Simulation summary

| formula | symmetry | system | functional | Bader charge of the Cl atom (defect charge +2) [e] | Bader charge of the Cl atom (defect charge 0) [e] |
|---|---|---|---|---|---|
| AlInP₂ | P4̄m2 | Cl_P defect | r2SCAN meta-GGA | -0.84 | -0.94 |